| formula | space group | system | theory | remark | result |
|---|---|---|---|---|---|
| silicon | - | pair made of Bi at a substitutional site and a C interstitial defect, net spin 1 μB at charge 0 and 0 μB at charge -1 | r2SCAN | such barriers missed their lab check, and real ones can be far lower | E<sub>b</sub>,n (classical, CC diagram, q = 0 before capture) 0.08 eV; E<sub>b</sub> (Marcus), electron capture, q = 0 0.07 eV; hole capture barrier from Marcus theory (initial charge state -1) 0.73 eV |
| amorphous multicomponent oxide with In, Ga and Zn cations in a mole ratio of 1:1:4 | - | O atom (bonded to 1 In, 1 Ga and 2 Zn at 1.84 to 2.25 Å), defect-free, quenched sample 5 | r2SCAN | such values missed their lab check; a learned potential made the glass | ¹⁷O quadrupolar coupling constant C_Q 3.04 MHz; EFG asymmetry parameter η 0.73 |
| cubic ordered Ga<sub>0.875</sub>Al<sub>0.125</sub>As | F-43m, #216 | Si incorporated on the As sublattice, an ordered alloy, on the 16e site with 4 Ga neighbours at a mean 2.46 Å, in the growth that favours it most, with chemical potentials relative to the elements of 0 eV for Si and -0.9 eV for As | r2SCAN with HSE06 band edges + a hydrogenic model with r2SCAN's band mass | not checked against measurements | formation energy E<sub>f</sub> of the defect with charge 0 for a Fermi level at the top of the valence band 0.99 eV |
| amorphous InGaZnO4 with 6.9 OH per nm² | - | gain peak (mostly the O-H stretch of hydrogen-bonded OH bonded to two Zn) in the infrared difference spectrum (after less before, reacting groups only, field normal to the surface, 20 cm-1 line width) of the step O-HfCl3* + H2O → O-HfCl2(OH)* + HCl (earlier: HfCl4 binds at O-H and loses Cl as HCl), 1.2 nm² cell | r2SCAN+rVV10 | such values missed their lab check in r2SCAN+rVV10; one small patch, and a learned potential made the glass; other bonds also changed, which the equation doesn't show; the product may have lower forms | wave number (harmonic) 3562 1/cm |
| amorphous Ga-Zn oxide (Ga:Zn = 1:5) | - | Zn atom (neighbours O at 1.91, 2.02 and 2.03 Å; H at 1.70 Å; nearest metal Zn at 2.79 Å; 1.7 Å from the defect) at an O vacancy holding two H (charge 0; as two H on metals; the missing O was bonded to 1 Ga and 3 Zn; nearest metals Ga at 1.8 Å, Zn at 2.0 Å, Zn at 2.7 Å, Zn at 2.8 Å and Zn at 3.1 Å) | HSE06 on r2SCAN geometries | such values missed their lab check; a learned potential made the glass | ⁶⁷Zn NMR quadrupolar coupling parameter C_Q 18.4 MHz; EFG asymmetry parameter η 0.71 |
| cubic platinum dialuminide | Fm-3m, #225 | B bound to the Pt vacancy, B next to 8 Al | r2SCAN | - | Bader charge on B -3.14 e; QTAIM atomic basin volume of B 25.4 Å^3 |
| reaction Ir(CH2CHCHCH2)(Cp)* → Ir(CH2CHCCH2)(Cp)* + H* on Ir(111) precovered with 5.6 CO per nm² | - | 1.61 nm² cell | r2SCAN+rVV10//rev-vdW-DF2 | the same calculation in rev-vdW-DF2 missed its lab check on clean surfaces' barriers; the barrier may be too low, as DFT didn't follow the whole path; the saddle is mainly another motion than the bond's breaking | barrier height from the adsorbed reactant to the transition state 0.27 eV; ΔE<sub>TS</sub> relative to the clean surface (gas-phase reference for both) 0.02 eV |
| initially bare amorphous Al2O3, after replacing 7.2 O per nm² by S | - | reaction O(surface) + 1/2 S2(g) → S(surface) + 1/2 O2(g), 1.11 nm² cell | HSE06//r2SCAN+rVV10 | not checked against measurements; a rebuilt layer, which a real surface needn't reach; one patch of a glass that a learned potential made | mean reaction energy between zero coverage and this coverage 2.25 eV |